ZrN(100)/ML ZrSe2 contact by r²SCAN+rVV10 with HSE06 band edges (remark: this method failed a lab check: a barrier's change between two contacts, against spectra) -> E_c − E_F at the interface 0.185 eV, E_F − E_v at the interface 0.857 eV